First-principles data

PBE0 run on HfPd2O6 [P-31m] finished: calculated band gap = 3.4 eV
TASK run on Si2TeS3 [C2] finished: calculated band gap = 3.2 eV
HSE06 run on W₃MoSe₄Te₄ [Pmm2, orthorhombic] finished: calculated band gap = 1.3 eV
LDA run on BeHgZn₂S₄ [R3m, rhombohedral], +1.5% uniaxial strain along [1-100], other dimensions held finished: calculated band gap = 0.8 eV